Formula  Symmetry  System  Functional  Remark  Density of states within about 0.2 eV of the Fermi level [states/eV per atom]
MgLaGa2Al (100)  I-4m2  film thickness 10.8 Å  r²SCAN+SOC  doubtful  0.351
Hf3Ni2Zn9 (001)  Immm  film thickness 10.9 Å  vdW-DF  -  0.613